First-principles data

theta-alumina / DD-PBE0 / theoretical lowest direct bandgap: 8.300 eV [measured: Al2O3 (hR10, R-3c): band gap = 8.7 eV (ceramic, >99% purity)]
YSc2InN4 (I4/mmm) / r2SCAN / heat of formation: -1.52 eV per atom
rhombohedral CsYSeTe (R3m) / evGW0@r²SCAN / theoretical lowest direct bandgap: 3.131 eV
AgMn2GaTe4 (I-42m) / MS0 / magnetic moment per atom: 0.00 Bohr magnetons per atom